Crystal, Space group, System, Method, Remark, Result
alpha-Al2O3, R-3c, "P on Al's site, net spin 0 μB at charge 0 and 1 μB at charge -1", HSE06, "other motions may carry the capture; from an extrapolated curve; such barriers missed their lab check, and real ones can be far lower", Marcus barrier for valence-band hole capture by the -1 charge state 0.73 eV
second transition state in the aqueous cleavage of the Hf-O bond of Hf(OH)3-OHf(OH)3 (a cluster model of HfO2) by H2O2 (keeping its O-O bond), -, "3 further explicit waters, etchant at 1 mol/L, a path on which the metal first binds the new group; at this point: H transfer", B3LYP-D4/C-PCM, -, d(Hf–O) for the bond to the leaving group 2.190 Å; imaginary frequency magnitude 346 cm^-1
"TiN(111) surface with a full O monolayer at bulk-continuation N sites, one in three O present as O-H", -, "reaction OH* + AcOH → OAc* + H2O (AcOH = acetic acid), 0.93 nm² surface unit cell, gas-phase pressure of 10 Pa", transition-state theory on optB88-vdW//r2SCAN+rVV10, r2SCAN+rVV10 missed its lab check on sticking probabilities; a lower path may exist; the saddle may be that of another motion, "Ea(from adsorbed state, 250 °C) in the Arrhenius rate law 2.56 eV; log10(k/s⁻¹) from the adsorbed state at 250 °C -12.5; base-10 logarithm of the reverse rate coefficient in s⁻¹ at 250 °C -10.1; log10 of the reaction probability per impingement at T = 250 °C -21.0"
cleavage of one H atom from adsorbed CH3C to form CH2C* and H* on the Sc/Si termination of ScSi(010) (axes chosen so that c < a < b), -, -, RPBE//rev-vdW-DF2, not checked against measurements, ΔE of reaction with adsorbates at infinite separation 0.09 eV
an isolated pair of neutral Ba and Hg atoms, -, "lowest electronic state found, head-on collision, by centre-of-mass energy", scalar-relativistic Hartree-Fock, not checked against measurements, turning-point distance for a collision energy of 1000 eV 0.789 Å; turning-point distance for a collision energy of 3000 eV 0.579 Å
[Fe(OH)4]⁻(aq), -, "tetrahedral, sextet", B3LYP-D4/C-PCM with 12 explicit outer waters, -, "average Fe–O(hydroxide) bond length 1.896 Å; mean count of donated hydrogen bonds to outer-sphere water 4; average hydrogen-bond number ⟨NHB⟩ (donor: outer waters, acceptor: solute) 7"
SiGe (space group F-43m) doped with 2.2×10²⁰ cm⁻³ Bi occupying 0.926% of the Ge sublattice, -, "neutral dopants arranged periodically in an ordered alloy, fixed undoped r2SCAN cell, without spin-orbit interaction", TASK on r2SCAN geometries, not checked against measurements, "EF relative to the CB edge (undoped host, rigid bands, equal number of added electrons) 0.104 eV; rigid-band DOS at EF of the host at the same n-type carrier concentration 3.1e+21 per eV per cm³"
gas-phase reaction La(NMe2)3 + H2O → La(NMe2)2(OH) + HNMe2, -, -, r2SCAN-D4//PBE0-D3(BJ), not checked against measurements, ΔrH(298 K) -70.4 kJ mol⁻¹
individual ruthenium adatom on a two-monolayer pseudomorphic copper film on Rh(111), -, -, r2SCAN+rVV10, not checked against measurements; the program warned about an electronic state; the slab's magnetism may be an artefact; the added element's arrangement is assumed, "Ed (hopping, easiest direction) 0.054 eV; E_exch, barrier for swapping with a top-layer atom 0.391 eV"
N2H4(a) + F(a) → NH2NH(a) + HF(a) on an ε-TaN(10-11) slab terminated by N atoms, -, -, rev-vdW-DF2, this method missed its lab check; a reactant or product has no intact minimum, "ETS − EIS, with the reactants adsorbed separately as the initial state 1.83 eV"
a-HfO2 with a surface OH coverage of 6.7 per nm², -, "reaction O-H* + Ru(EtCp)2 → O-Ru(EtCp)* + EtCpH (Ru(EtCp)2 = bis(ethylcyclopentadienyl)ruthenium) at a full inhibitor layer of acetylacetone (enol) (bound by Hacac + OH* → C5H7O2* + H2O; 3.3 per nm²), 1.19 nm² surface unit cell, gas-phase pressure of 10 Pa", transition-state theory on ωB97M-V//r2SCAN+rVV10, "not checked against measurements; a surface atom is drawn up, over an unknown barrier; one patch of a glass that a learned potential made; with estimated vibrations", "Ea for desorption of the gaseous product (Arrhenius, 250 °C) 0.67 eV; log10 k in s⁻¹ for the product desorption step at 250 °C 12.3"
wurtzite GaN with La on 8.33% of the cation sites, -, "(0001) film at +1% biaxial strain, one quasi-random Ga44La4N48 cell, lowest unconstrained path found for polarization reversal in 48 formula units", r2SCAN+rVV10, -, saddle-point volume per cation site 24.66 Å^3; lattice parameter ratio c/a of the transition-state structure 1.613; computed energy band gap (at the transition state) 1.75 eV
SiI2N(C(CH3)(NCH(CH3)2))(CH(CH3)2)* → iPr-amd* + SiI2* on the Ni/Si-terminated NiSi(111) surface, -, "iPr-amd: N,N'-diisopropylacetamidinate", rev-vdW-DF2, "close to its periodic image, so may depend on the cell's size; further bonds break past the saddle", "N-Si separation at the saddle point for the dissociating bond 2.41 Å; magnitude of the imaginary vibrational wavenumber at the saddle point, slab kept rigid 173 cm^-1; net QTAIM charge on the adsorbate in the transition state -0.79 e; zero-point energy contribution to the forward activation barrier -0.04 eV"
β-Si3N4, -, "gold on the silicon site (Au_{Si}), charge -2, spin 1/2, about C1 symmetry, nucleus: Au with 4 N at 2.04 to 2.16 Å, part of the defect and with the most spin", PBEsol on HSE06 geometries, -, N↑ − N↓ in the atom's Voronoi cell 0.423 electrons
ordered Hf0.5Zr0.5O2, Pc, "pair made of a vacancy on the hafnium sublattice and a vacancy on the oxygen sublattice (V_{Hf}–V_{O}), polar orthorhombic phase, Hf and Zr in alternate (001) planes, charge -2, on the O site with 2 Hf at 2.04 to 2.13 Å and 1 Zr at 2.17 Å, atom: Zr with 6 O at 2.00 to 2.19 Å, 2.3 Å from the defect", r²SCAN, -, ground-state q_Bader(Zr) 2.63 e; Bader charge difference Δq of Zr (defective minus pristine crystal) -0.04 e
the gas-phase ligand exchange NbBr5 + AlI3 → NbBr4I + AlBrI2, -, -, CCSD(T)//ωB97X-D3(BJ), not checked against measurements, reaction enthalpy ΔHr (298 K) -6.2 kJ mol⁻¹